Calculations on the band of the Si-O stretch of OH bonded to Si (mixed with the motion of the slab's own bonds; the lower in wavenumber of 2 such; one mode per cell) at the reacting site before the step O-H* + SiMe3Cl → O-SiMe2Cl* + CH4 on a-SiO2 terminated by OH at an areal density of 4.1 nm⁻² (1.5 nm² surface cell) with DFT (PBEsol) (remark: not checked against measurements; one small patch, and a learned potential made the glass; less sure, as it couples to atoms that were held) yield an out-of-plane IR intensity per cell of 6.9 km/mol.
With r²SCAN+rVV10, we obtain for the band of the antisymmetric N-H stretch of hydrogen-bonded NH2 bonded to Si (the lower in wavenumber of 2 such; 3 modes per cell) at the reacting site after the step N-MoF5* + NH3 → N-MoF4(NH2)* + HF (earlier: MoF6 binds at N-H and loses F as HF; one surface proton had also moved) on β-Si3N4(0001) with NH2 and NH coverages of 6.0 and 6.0 nm⁻² (1.5 nm² surface cell) (remark: not checked against measurements; the product may have lower forms) an out-of-plane IR intensity per cell of 31 km/mol.
With DFT (PBEsol), we obtain for the band of the symmetric Si-C stretch of CH3 bonded to Si (one mode per cell) at the reacting site after the step SiMe3Cl → SiMe3* + Cl* on adsorbate-free Si(100) with tilted dimers in a p(2×2) arrangement (1.2 nm² surface cell) (remark: not checked against measurements; the product may have lower forms) an out-of-plane IR intensity per cell of 2.6 km/mol.